Computed values

According to LDA, Te2Se (No. 186) (+3% uniaxial deformation along [1-100], cell otherwise fixed) has a lowest zone-center optical phonon frequency (negative if imaginary) of 24.82 1/cm.
According to GGA-PBEsol, NbTa2W3 (P-3m1) has a lowest zone-center optical phonon frequency (negative if imaginary) of 137.6 1/cm, an ab-plane electron-phonon resistivity at 300 K of 6.441 micro-ohm cm, a phonon-limited resistivity along the c axis at 300 K of 6.844 micro-ohm cm, an electron-phonon mass enhancement parameter λ of 0.407 and an electronic MFP λ_e (T = 300 K) of 12.04 nm.
According to r²SCAN, AuNCO (R-3) (at 4 GPa) has a lowest zone-center optical phonon frequency (negative if imaginary) of 19.69 1/cm, a relative permittivity ε_r (electronic contribution, averaged over directions) of 4.683, a direction-averaged n(0) of 2.164 and a double refraction (n_e − n_o) of 0.262.
At the GGA-PBEsol level, Mg2Si2Bi3Sb (No. 5) shows a lowest zone-center optical phonon frequency (negative if imaginary) of 24.33 1/cm.
At the PET-OMat-S (machine-learned potential) level, HfCu2 (No. 191) ((0001) in-plane biaxial strain of +0.75%) shows a lowest zone-center optical phonon frequency (negative if imaginary) of 109.5 1/cm.
At the r²SCAN level, Pb4Cd2S3Se3 (No. 12) (under uniaxial strain of +0.75% in the [010] direction) shows a lowest zone-center optical phonon frequency (negative if imaginary) of -38.94 1/cm.
According to HSE06, yttrium indium oxide (No. 62) has a lowest zone-center optical phonon frequency (negative if imaginary) of 56.07 1/cm.
According to rVV10, ZrWS2Te2 (No. 156) (using the TiWS2Te2 cell parameters) has a lowest zone-center optical phonon frequency (negative if imaginary) of 23.99 1/cm.
At the r²SCAN+D3(BJ) level, cadmium metastannate (No. 11) (under uniaxial strain of -2.25% in the [010] direction) shows a lowest zone-center optical phonon frequency (negative if imaginary) of 55.83 1/cm, a relative permittivity ε_r (electronic contribution, averaged over directions) of 3.961 and a direction-averaged n(0) of 1.990.
According to r²SCAN, In2Al3P3Sb2 (R3m) (on the lattice of Ga2Al3P3Sb2) has a lowest zone-center optical phonon frequency (negative if imaginary) of 21.99 1/cm.
At the HSE06 level, TaAuZn2 (No. 225) shows a lowest zone-center optical phonon frequency (negative if imaginary) of 96.50 1/cm.
At the MACE-MPA-0 (machine-learned potential) level, B2AsSb (No. 160) shows a lowest zone-center optical phonon frequency (negative if imaginary) of 74.02 1/cm.
According to r²SCAN, Fe2CoGe (No. 123) ((100) biaxial strain, ε_∥ = +1%, ε_⊥ = 0) has a lowest zone-center optical phonon frequency (negative if imaginary) of 153.0 1/cm.
According to r²SCAN, Al4CN2O (No. 121) (P = 12 GPa) has a lowest zone-center optical phonon frequency (negative if imaginary) of 321.6 1/cm, a lattice thermal conductivity (κ_xx + κ_yy + κ_zz)/3 at 300 K of 152.7 W/m·K, a lattice contribution to the thermal conductivity normal to the c axis at 300 K of 154.1 W/m·K, a phonon thermal conductivity along the c-axis at 300 K of 150.0 W/m·K and a directionally averaged lattice thermal conductivity at 300 K without isotope scattering of 153.0 W/m·K.
According to r²SCAN, MgCd2Te3 (No. 36) has a lowest zone-center optical phonon frequency (negative if imaginary) of 31.22 1/cm, a relative permittivity ε_r (electronic contribution, averaged over directions) of 6.350 and a direction-averaged n(0) of 2.520.
At the GGA-PBEsol level, CaRh2GaSi (No. 107) (P = 5 GPa) shows a lowest zone-center optical phonon frequency (negative if imaginary) of 158.6 1/cm.
At the PET-OMat-S (machine-learned potential) level, tetragonal yttrium dicarbide (No. 139) ((001) in-plane biaxial strain of +2%) shows a lowest zone-center optical phonon frequency (negative if imaginary) of 284.9 1/cm.
At the GGA-PBEsol level, Sn2Cd3SSe4 (No. 160) shows a lowest zone-center optical phonon frequency (negative if imaginary) of 41.32 1/cm.
At the SG4 level, Sc2PbSnO6 (No. 146) shows a lowest zone-center optical phonon frequency (negative if imaginary) of 79.65 1/cm, a relative permittivity ε_r (electronic contribution, averaged over directions) of 5.476, a direction-averaged n(0) of 2.340 and a double refraction (n_e − n_o) of -0.058.
At the SevenNet-0 (machine-learned potential) level, In3GaSbAs3 (No. 38) ((100) in-plane biaxial strain of +2.4%) shows a lowest zone-center optical phonon frequency (negative if imaginary) of 45.58 1/cm.
At the LDA level, Mg2Si (Fm-3m) shows a lowest zone-center optical phonon frequency (negative if imaginary) of 274.6 1/cm.
According to WC, L12 PtNi3 (Pm-3m) has a lowest zone-center optical phonon frequency (negative if imaginary) of 186.1 1/cm.
According to GGA-PBEsol, monoclinic gallium(III) selenide ((010) in-plane biaxial strain of +4.5%) has a lowest zone-center optical phonon frequency (negative if imaginary) of 48.61 1/cm.
At the MACE-MPA-0 (machine-learned potential) level, Zr4Cr (No. 166) shows a lowest zone-center optical phonon frequency (negative if imaginary) of 85.28 1/cm.